DFT results

compound  case  functional  remark  result
gas-phase reaction Al(triaz)3 → Al(triaz)2 + triaz  triaz: 1,3-diisopropyltriazenido  ωB97M-V//PBE0-D3(BJ)  not checked against measurements  bond dissociation enthalpy (BDE) at 298 K 457.1 kJ mol⁻¹; Gibbs free energy change of the reaction at 298 K and 1 bar 378 kJ mol⁻¹; Gibbs free energy change of the reaction at 500 K and 1 bar 323 kJ mol⁻¹; Gibbs free energy change of the reaction at 700 K and 1 bar 270 kJ mol⁻¹
gas-phase reaction AlH2Br → AlH2 + Br  -  ωB97M-V//PBE0-D3(BJ)  not checked against measurements  bond dissociation enthalpy (BDE) at 298 K 431.9 kJ mol⁻¹; Gibbs free energy change of the reaction at 298 K and 1 bar 395 kJ mol⁻¹; Gibbs free energy change of the reaction at 500 K and 1 bar 370 kJ mol⁻¹; Gibbs free energy change of the reaction at 700 K and 1 bar 345 kJ mol⁻¹
gas-phase reaction Si(SiMe3)F3 → SiF3 + SiMe3  -  PBE0-D3(BJ)  -  bond dissociation enthalpy (BDE) at 298 K 350.4 kJ mol⁻¹; reaction entropy at 298 K and 1 bar 178 J/(mol K)
gas-phase reaction Hf(OMe)4(NH3) → Hf(OMe)4 + NH3  -  ωB97M(2)//PBE0-D3(BJ)  not checked against measurements  bond dissociation enthalpy (BDE) at 298 K 60.0 kJ mol⁻¹